LDA run on tungsten molybdenum carbide (W2Mo3C5) [P-6m2, no. 187] finished: volume = 10 Å³ per atom
HSE06 run on yttrium manganese oxide (YMn2O6) [P-31m, no. 162] finished: E_f = -2.0 eV atom⁻¹